Calculations on N_O in α-quartz silicon(IV) oxide (1-in-18 replacement) with LDA yield a net spin magnetic moment per cell of 1 Bohr magnetons and a maximum site-projected spin moment of 0.527 Bohr magnetons. With rev-vdW-DF2, we obtain for V_Ge⁰ in germanium(IV) oxide (space group P43212) (24-atom supercell) a net spin magnetic moment per cell of 4 Bohr magnetons and a maximum site-projected spin moment of 0.793 Bohr magnetons. Calculations on In substituting for Ge (site 2 of 2) in Ge3SiO8 (space group C2) (1 in 6) with LDA yield a net spin magnetic moment per cell of 1 Bohr magnetons and a maximum site-projected spin moment of 0.418 Bohr magnetons.